Simulation summary

Within HSE06 hybrid DFT, Rb2P5N (space group Fmmm) (remark: doubtful: it includes the strain energy of another functional's geometry) is found to have a ΔH_mix relative to RbN3 (I4/mcm) and RbP3 (I4/mcm) of 22.47 meV/atom.
Rb2P3N3 (space group Fmmm) was studied in PBEsol+D3(BJ) (remark: doubtful: it includes the strain energy of another functional's geometry), where its ΔH_mix relative to RbN3 (I4/mcm) and RbP3 (I4/mcm) equals 157.6 meV/atom.